Calculated properties

Mg2MoO4(SeO3) in P21 (at 600 K) was studied in DFT-r2SCAN, where its lattice contribution to the thermal conductivity parallel to a equals 1.4 W/mK, its lattice thermal conductivity along the b axis equals 1.2 W/mK and its c-axis lattice thermal conductivity equals 1.3 W/mK.
Sr6ScAl(BO3)6 in R-3, rhombohedral (calculated at 600 K) was studied in DFT-r2SCAN, where its phonon thermal conductivity equals 1.7 W/mK, its kL (no isotope scattering) equals 1.7 W/mK, its κph with boundary scattering for 100 nm grains equals 1.5 W/mK, its phonon thermal diffusivity Dph equals 0.57 mm²/s, its CV/V equals 3.03 MJ/(m³ K) and its mode-heat-capacity-weighted average anharmonic linewidth as a percentage of frequency equals 4.2.
Within r2SCAN+U, Y2V2O7 in P-1 (at 600 K) is found to have a phonon thermal conductivity of 3.4 W/mK, a kL (no isotope scattering) of 3.4 W/mK, a κph with boundary scattering for 100 nm grains of 2.7 W/mK, a phonon thermal diffusivity Dph of 1.3 mm²/s, a CV/V of 2.63 MJ/(m³ K) and a mode-heat-capacity-weighted average anharmonic linewidth as a percentage of frequency of 3.9.
Within DFT-r2SCAN, BaSc2Si3O10 in P21/m, monoclinic (calculated at 600 K) is found to have a phonon thermal conductivity of 2.5 W/mK, a kL (no isotope scattering) of 2.5 W/mK, a κph with boundary scattering for 100 nm grains of 2.1 W/mK, a phonon thermal diffusivity Dph of 0.84 mm²/s, a CV/V of 2.93 MJ/(m³ K) and a mode-heat-capacity-weighted average anharmonic linewidth as a percentage of frequency of 3.4.
Cu2Mg11O13 in C2/m (at 600 K) was studied in DFT-r2SCAN, where its phonon thermal conductivity equals 7.6 W/mK, its kL (no isotope scattering) equals 7.6 W/mK, its κph with boundary scattering for 100 nm grains equals 5.9 W/mK, its phonon thermal diffusivity Dph equals 1.8 mm²/s, its CV/V equals 4.10 MJ/(m³ K) and its mode-heat-capacity-weighted average anharmonic linewidth as a percentage of frequency equals 3.1.
Within DFT-r2SCAN, Sr4MgFe2O6S2 in P-4m2 (at 300 K) is found to have a phonon thermal conductivity of 4.6 W/mK, a kL (no isotope scattering) of 4.6 W/mK, a κph with boundary scattering for 100 nm grains of 3.4 W/mK, a phonon thermal diffusivity Dph of 2.1 mm²/s, a CV/V of 2.20 MJ/(m³ K) and a mode-heat-capacity-weighted average anharmonic linewidth as a percentage of frequency of 2.3.
MnZr(BO3)2 in R-3, rhombohedral (calculated at 600 K) was studied in r2SCAN+U, where its phonon thermal conductivity equals 3.4 W/mK, its kL (no isotope scattering) equals 3.5 W/mK, its κph with boundary scattering for 100 nm grains equals 2.9 W/mK, its phonon thermal diffusivity Dph equals 1.0 mm²/s, its CV/V equals 3.39 MJ/(m³ K) and its mode-heat-capacity-weighted average anharmonic linewidth as a percentage of frequency equals 3.5.
GdCuO2 in R-3m, rhombohedral (calculated at 600 K) was studied in DFT-r2SCAN, where its lattice contribution to the thermal conductivity parallel to a equals 7.1 W/mK, its lattice thermal conductivity along the b axis equals 7.1 W/mK and its c-axis lattice thermal conductivity equals 7.9 W/mK.
Within r2SCAN+rVV10, FeTa2S6 in Cm, monoclinic (calculated at 300 K) is found to have a lattice contribution to the thermal conductivity parallel to a of 34 W/mK, a lattice thermal conductivity along the b axis of 33 W/mK and a c-axis lattice thermal conductivity of 5.7 W/mK.
ZnNiGaO4 in C2/c, monoclinic (calculated at 300 K) was studied in r2SCAN+U, where its phonon thermal conductivity equals 24 W/mK, its kL (no isotope scattering) equals 24 W/mK, its κph with boundary scattering for 100 nm grains equals 9.9 W/mK, its phonon thermal diffusivity Dph equals 7.7 mm²/s, its CV/V equals 3.08 MJ/(m³ K) and its mode-heat-capacity-weighted average anharmonic linewidth as a percentage of frequency equals 1.2.
Ba2ScAlS5 in Cmc21, orthorhombic (calculated at 300 K) was studied in r2SCAN+rVV10, where its lattice contribution to the thermal conductivity parallel to a equals 4.6 W/mK, its lattice thermal conductivity along the b axis equals 1.5 W/mK and its c-axis lattice thermal conductivity equals 2.0 W/mK.
Within DFT-r2SCAN, Ag2ZnGeSe4 in I-4 (at 300 K) is found to have a phonon thermal conductivity of 0.56 W/mK, a kL (no isotope scattering) of 0.57 W/mK, a κph with boundary scattering for 100 nm grains of 0.51 W/mK, a phonon thermal diffusivity Dph of 0.35 mm²/s, a CV/V of 1.60 MJ/(m³ K) and a mode-heat-capacity-weighted average anharmonic linewidth as a percentage of frequency of 5.9.